Computed values

HSE06 gives the (Cu_i–Zr_Hf) defect complex in m-HfO2 (charge 0, spin 1/2, about C1 symmetry) (remark: this charge is never the stable one) a total net spin on copper atoms of 0.24 electrons, a total net spin on hafnium atoms of 0.17 electrons, a total net spin on oxygen atoms of 0.33 electrons and a total net spin on zirconium atoms of 0.26 electrons.